DFT results

* Σ3(33-1)/(1 1 13)[1-10] asymmetric tilt GB in diamond cubic Si: HSE06 (remark: from thin grains and few k-points, so it can be tenths of an eV off) calculated bandgap 0.00 eV